Simulation summary

We ran DFT (PBEsol) on KBiHf2O6 (space group Amm2) and found that its volume is 13.9 Å^3/atom.

We ran DFT (LDA) on SnGe2Si5 (space group P3m1) (at 6 GPa) and found that its N(E) within ~0.2 eV of EF is 0.126 states/eV per atom.

We ran DFT (LDA) on SnWO5 (space group I4mm) and found that its calculated lowest direct band-gap energy E_dir is 1.951 eV.

Measurements on unstrained ZnSe (F-43m) find a band gap of 2.67 eV (300 K, direct). We ran HSE06+D3(BJ) on ZnSe (space group P4/nmm) (+3% biaxial strain in the (001) plane) and found that its calculated energy gap is 2.13 eV.

We ran B3LYP on In5GaSb6 (space group P3m1) (remark: doubtful: the run may have ended in a false, metastable or unconverged electronic or spin state) and found that its calculated energy gap is 0.34 eV.

We ran MACE-MPA-0 (machine-learned potential) on VGe2Sb (space group R3m) and found that its volume is 19.8 Å^3/atom.

We ran PBE+U on KPd2As2 (space group P4/mmm) and found that its volume is 21.1 Å^3/atom.

We ran PET-MAD-S 1.6 (machine-learned potential) on Nb3CN2 (space group C2/m) and found that its E_f is -1.03 eV/atom.

We ran DFT (r2SCAN) on a sheet of SnBiSbSe4 (remark: doubtful) and found that its CBM depth below vacuum is 4.94 eV.

We ran DFT (PBEsol) on a sheet of BiSb3Se6 (+1.5% biaxial strain in its plane) and found that its CBM depth below vacuum is 5.20 eV.

We ran DFT (PBE) on ordered ZnS0.5Se0.5 (space group R3m) and found that its calculated energy gap is 1.34 eV.

When HfSnGeSi3N8 (space group Pm) (at 6 GPa) is calculated with WC (remark: doubtful), the mh* (harmonic average over directions) is 1.421 m₀.

Measurements on HfSiO4 (hafnon (zircon type), I41/amd) find a density of 6.97 g/cm³. We ran DFT (PBEsol) on HfSiO4 (space group P-4m2) and found that its ρ is 7.599 g cm⁻³, its unit-cell parameter a is 3.305 Å and its unit-cell edge length c is 5.413 Å.

We ran DFT (PBEsol) on Al5BN3Sb3 (space group Cm) (at 3 GPa) and found that its volume is 15.7 Å^3/atom.

We ran DFT (r2SCAN) on TiV3O8 (space group Cm) (-2.4% biaxial strain in the (001) plane) and found that its N(E) within ~0.4 eV of EF is 0.245 states/eV per atom, its spin polarization P close to the Fermi level is 99.72 %, its maximum atom-resolved spin moment is 1.238 Bohr magnetons, its strain-induced change in total energy is 15.10 meV atom⁻¹ and its mean in-plane stress σ∥ (positive = tensile) is -8.291 GPa.

We ran DFT (r2SCAN) on PtAg5 (space group P-3m1) and found that its N(E) within ~0.2 eV of EF is 0.280 states/eV per atom.